With HSE06+D3(BJ), we obtain for neutral In on the Ga site (site 2 of 4) in monoclinic Ga4In4SeTe7 (Pm, no. 6) (32-atom cell, from the pure elements) (remark: doubtful: it includes the strain energy of another functional's geometry) a defect formation energy of -0.05 eV. With r2SCAN meta-GGA, we obtain for neutral Sc on the Ge site in monoclinic Sc4GeS2 (P21/m, no. 11) (28-atom cell, from the pure elements) a defect formation energy of 3.67 eV. With r2SCAN+SOC, we obtain for the neutral Sc vacancy (12-fold site) in trigonal IrSc6Sb2 (P31m, no. 157) (27-atom cell, from the pure elements) (remark: doubtful: it includes the strain energy of another functional's geometry) a defect formation energy of 1.96 eV. Calculations on neutral interstitial Sb in triclinic Al3In3P4Sb2 (P1, no. 1) (48-atom cell, from the pure elements) with r2SCAN+D3(BJ) yield a defect formation energy of 2.94 eV.